GGA-PBEsol gives rhombohedral La4Cs4SeS3Te4 (space group R3m) a conduction-band effective mass of 0.55 m0.
GGA-PBEsol gives trigonal CdZn5Se4S2 (space group P31m) a conduction-band effective mass of 0.11 m0.